Ir6 Ru1 V1 (P4/mmm) by AM05 -> volume per atom 14 Å^3/atom
C1 Hf1 N1 Ti1 (R3m), on the lattice of VTiCN by r2SCAN -> room-temperature resistivity 7 micro-ohm cm
Nb3 Ru1 (Fm-3m), at 5 GPa by r2SCAN -> a-axis lattice constant 6.384 Å, density ρ 9.694 g/cm3, average nearest-neighbor distance 2.765 Å, minimum distance from Nb to its nearest neighbors 2.765 Å, maximum first-shell Nb–neighbour separation r_max 2.765 Å, dilatation ΔV/V -2.182 %
As2 F2 O6 Ti1 (P-3), on the lattice of TiP2O6F2 by HISS -> calculated band gap Eg 6.1 eV
Al1 Si1 (P21/m) by r2SCAN+D3(BJ) -> formation enthalpy 0.3 eV atom⁻¹
Ag8 Al1 (I4/mmm) by EAM (force field) -> Voigt–Reuss–Hill shear modulus 29.80 GPa, Young's modulus (Voigt–Reuss–Hill average) 81.32 GPa, C11 151.3 GPa, C12 60.06 GPa, C13 88.76 GPa, C33 121.5 GPa
Al4 Cd1 P4 S1 (R3m) by PBEsol -> direction-averaged hole mass mh (harmonic mean) 0.412 m₀, Voigt–Reuss–Hill shear modulus 38.75 GPa, Young's modulus (Voigt–Reuss–Hill average) 100.4 GPa, C11 140.2 GPa, C12 53.97 GPa
ordered Ba0.5Sr0.5F (R-3m) by PET-MAD-S 1.6 (machine-learned potential) -> Voigt–Reuss–Hill shear modulus 19.63 GPa, Young's modulus (Voigt–Reuss–Hill average) 49.74 GPa, C11 62.24 GPa, C12 20.38 GPa, C13 20.64 GPa, C33 73.06 GPa